Simulation summary

HgSnS₂ [P-6m2, No. 187], lattice fixed to that of CdSnS₂; rev-vdW-DF2; density of states within about 0.2 eV of the Fermi energy 0.201 states/eV per atom